Calculated properties

At the r²SCAN+D3(BJ) level, a neutral Si-on-Au antisite (site 1 of 3) in Sr2Au4ZnSi3 (space group P-4m2) (30-atom cell, from the pure elements) shows an E_form of 0.74 eV.
At the r2SCAN meta-GGA level, neutral interstitial hydrogen in Ga4Cu3La (space group P4/mmm, no. 123) (32-atom host supercell, chemical potentials taken from the elemental phases) shows an E_form of -0.26 eV.
At the r²SCAN+D3(BJ) level, a neutral missing sulfur atom (site 1 of 3) in ordered PtS0.75Te1.25 (space group P3m1, no. 156) (36-atom host supercell, chemical potentials taken from the elemental phases) shows an E_form of 1.74 eV.
At the MACE-MPA-0 (machine-learned potential) level, a neutral missing gallium atom in ordered In0.5Ga0.5As (space group Pmc21, no. 26) (32-atom host supercell, chemical potentials taken from the elemental phases) shows an E_form of 2.24 eV.
At the r²SCAN+SOC level, a neutral missing strontium atom in IrSr6Ba8 (space group R-3, no. 148) (30-atom host supercell, chemical potentials taken from the elemental phases) (remark: doubtful: it includes the strain energy of another functional's geometry) shows an E_form of 0.98 eV.
At the HSE06 hybrid DFT level, neutral interstitial carbon in La2CN3Cl (space group Cmmm, no. 65) (28-atom host supercell, chemical potentials taken from the elemental phases) shows an E_form of 2.29 eV.
At the HSE06 hybrid DFT level, a neutral N vacancy (site 3 of 7) in InGa4Al2N7 (space group Cm) (42-atom cell, from the pure elements) (remark: doubtful: it includes the strain energy of another functional's geometry) shows an E_form of 3.51 eV.
According to DFT (PBEsol), neutral interstitial cesium in Cs2SiH6 (space group P-3m1, no. 164) (54-atom host supercell, chemical potentials taken from the elemental phases) has an E_form of 4.10 eV.
According to r2SCAN meta-GGA, a neutral missing ruthenium atom (11-fold site) in Ru6MgAs4 (space group P-6m2, no. 187) (33-atom host supercell, chemical potentials taken from the elemental phases) has an E_form of 0.79 eV.
According to PET-OMat-S (machine-learned potential), neutral interstitial arsenic in ordered AlP0.5As0.5 (space group P3m1, no. 156) (64-atom host supercell, chemical potentials taken from the elemental phases) has an E_form of 3.34 eV.
According to r2SCAN meta-GGA, neutral interstitial hydrogen in In2Au3Sb (space group C2/m, no. 12) (36-atom host supercell, chemical potentials taken from the elemental phases) has an E_form of 0.85 eV.
According to HSE06 hybrid DFT, a neutral missing molybdenum atom (site 4 of 5) in Pt3Mo8W (space group P2/m, no. 10) (24-atom host supercell, chemical potentials taken from the elemental phases) (remark: doubtful: it includes the strain energy of another functional's geometry) has an E_form of 2.89 eV.
According to DFT (PBEsol), a neutral missing silicon atom (site 2 of 3) in AlFe4Si3 (space group P4/mmm, no. 123) (32-atom host supercell, chemical potentials taken from the elemental phases) has an E_form of 4.00 eV.
At the r²SCAN+rVV10 level, a neutral missing lanthanum atom in Mn2LaBaS5 (space group P4/mmm, no. 123) (36-atom host supercell, chemical potentials taken from the elemental phases) (remark: not the ground state) shows an E_form of 8.61 eV.
According to HSE06 hybrid DFT, neutral interstitial phosphorus in ordered In0.4Ga0.6P (space group C2, no. 5) (30-atom host supercell, chemical potentials taken from the elemental phases) (remark: doubtful: it includes the strain energy of another functional's geometry) has an E_form of 3.42 eV.
At the r²SCAN+SOC level, neutral niobium on the silicon site in Nb4C2SiSn (space group P-6m2, no. 187) (32-atom host supercell, chemical potentials taken from the elemental phases) shows an E_form of 2.88 eV.
According to PET-OMAD-S (machine-learned potential), a neutral missing copper atom in InCu6O8Cl (space group Fm-3m, no. 225) (32-atom host supercell, chemical potentials taken from the elemental phases) has an E_form of 2.44 eV.
At the HSE06 hybrid DFT level, a neutral missing silver atom (12-fold site) in InCuAg4 (space group P4/mmm, no. 123) (24-atom host supercell, chemical potentials taken from the elemental phases) (remark: doubtful: it includes the strain energy of another functional's geometry) shows an E_form of 0.50 eV.
At the N12 level, neutral arsenic on the phosphorus site (site 2 of 2) in In7P2As4Sb (space group P1, no. 1) (42-atom host supercell, chemical potentials taken from the elemental phases) (remark: doubtful: it includes the strain energy of another functional's geometry) shows an E_form of -0.10 eV.
According to r²SCAN+D3(BJ), a neutral missing tantalum atom in Pt2TaS3Se3 (space group P3m1, no. 156) (36-atom host supercell, chemical potentials taken from the elemental phases) has an E_form of 3.49 eV.
According to DFT (PBEsol), neutral interstitial indium in In4Rh3 (space group R-3m, no. 166) (28-site supercell, μ_Rh at the Rh-rich limit) has an E_form of 1.62 eV.
According to r²SCAN+D3(BJ)-ATM, neutral phosphorus on the indium site (site 2 of 3) in ordered In0.875Ga0.125P (space group Fmm2, no. 42) (32-atom host supercell, chemical potentials taken from the elemental phases) has an E_form of 2.77 eV.
According to SevenNet-l3i5 (machine-learned potential), a neutral missing tellurium atom (site 3 of 4) in SnGe5Te6 (space group Pm, no. 6) (24-atom host supercell, chemical potentials taken from the elemental phases) has an E_form of 1.34 eV.
According to SevenNet-l3i5 (machine-learned potential), neutral indium on the arsenic site in Ga2In2AsSb3 (space group Amm2, no. 38) (32-atom host supercell, chemical potentials taken from the elemental phases) has an E_form of 0.95 eV.